Computed values

According to r²SCAN, single hydrogen atom at an oxygen vacancy site in amorphous Ga-Sn-Zn oxide, cation ratio Ga:Sn:Zn = 1:2:4 (mean of the values at the individual sites) (remark: a learned potential made the glass; not checked against measurements; the RPA puts such levels lower in energy; some of its traps are shallow in r2SCAN, and may ionise in a larger cell; at some sites another trap is over 1 eV lower) has a (1+/1-) defect level below the bottom of the conduction band of -0.57 eV and a +1/-1 defect level depth below the conduction band edge (positive = below EC), after any hop to a lower-energy site in each charge state of -0.73 eV.